crystal & symmetry & theory & remark & enthalpy of formation [eV per atom] & measured \\
\hline
AlAuLiSc & F-43m & PET-MAD-S 1.6 (machine-learned potential) & - & -0.65 & - \\
IrCuZnSn & I-4m2 & HSE06 & - & -0.17 & - \\
Al₂NP & R3m & HSE06 & - & -0.74 & - \\
AsLiRuZr & F-43m & SCAN+rVV10 & - & -0.73 & - \\
CdGa₂O₄ & P-42m & PBEsol & - & -1.62 & CdGa2O4 (Fd-3m): formation enthalpy = -2.008 eV/atom (298 K) \\
Ge₂P₃SbZn₂ & C2 & r2SCAN & - & -0.19 & - \\
K3La3S3TeSe2 & Cm & MS2 & doubtful: it includes the strain energy of another functional's geometry & -1.91 & - \\
Hg5STe4 & Imm2 & PBEsol & - & -0.15 & - \\
TiMoCSi & Pmm2 & r2SCAN & - & -0.23 & - \\
BaCuGa & P-6m2 & vdW-DF3-opt1 & - & -0.24 & - \\
Ge₂TaTi & Pmmm & PBEsol & - & -0.26 & - \\
Ti4TaV3Mn2 & Amm2 & PBEsol & - & -0.06 & - \\
BeCdGeO₂S₂ & C2 & r2SCAN & - & -1.35 & - \\
S₂Se₄Sn₂Zr & P3m1 & rVV10 & - & -0.73 & - \\
GaInSrZn₂ & Imm2 & r2SCAN & - & -0.39 & - \\
CHf₃N₃Ti & Amm2 & PBEsol & - & -1.67 & - \\
HfIrSn & F-43m & vdW-DF3-opt1 & - & -0.70 & - \\
AsK₂SbZn₂ & P-6m2 & PET-OMat-S (machine-learned potential) & - & -0.41 & - \\
AlCu₂InPt₂Ti₂ & P-4m2 & HSE06 & - & -0.72 & - \\
Ag₈In₃Sn & Imm2 & r2SCAN+SOC & doubtful: it includes the strain energy of another functional's geometry & -0.02 & - \\
CrPt & P4/mmm & PBEsol & not the ground state & -0.14 & - \\
Na3AgBr3I & Cm & r2SCAN+SOC & - & -1.41 & - \\
Rh₂RuZn & I-4m2 & PBEsol & - & -0.03 & - \\
CdO₃Sr₂ & P-3m1 & LDA & doubtful: it includes the strain energy of another functional's geometry & -2.44 & - \\
AgMgP & P4/nmm & TPSS & doubtful: it includes the strain energy of another functional's geometry & -0.32 & - \\
Na2SiTeO6 & R3 & HSE06 & doubtful: it includes the strain energy of another functional's geometry & -1.84 & - \\
As₂AuIn₃Te₂ & P-4m2 & PET-OMat-S (machine-learned potential) & - & -0.24 & - \\
N₂SrTi & R-3m & RPA@r2SCAN & doubtful: it includes the strain energy of another functional's geometry & -1.20 & - \\
InLaOSe₂ & Aem2 & TM & - & -1.90 & - \\
AlInN₄Sc₂ & P3m1 & SevenNet-l3i5 (machine-learned potential) & - & -1.11 & - \\
Cd5SSe4 & I4/mmm & LDA & doubtful: it includes the strain energy of another functional's geometry & -0.45 & - \\
BrCa₃I₂P & Pm & PBEsol+D3(BJ) & doubtful: it includes the strain energy of another functional's geometry & -1.65 & - \\